Computed values

With PET-OMat-S (machine-learned potential), we obtain for a neutral missing Ge atom in Zr3Ti3Ge2Si (P31m) (27-atom cell, from the pure elements) a formation energy of 3.85 eV. With HSE, we obtain for a neutral Pd vacancy (site 2 of 4) in Y2ZrPd9 (P4/mmm) (24-atom cell, from the pure elements) (remark: doubtful: it includes the strain energy of another functional's geometry) a formation energy of 1.82 eV.